When K_Si in β-Si3N4 (relaxed off-site K, interstitial–vacancy-like configuration, defect charge -3) is calculated with DFT-r2SCAN (remark: rough, as a distortion around the defect is nearly unstable), the smallest eigenvalue of the on-site force-constant matrix of K is 3.1 eV/Å², the middle eigenvalue of the on-site force-constant matrix of K is 8.2 eV/Å² and the maximum principal value of the onsite force-constant tensor Φii of the potassium atom is 16.1 eV/Å².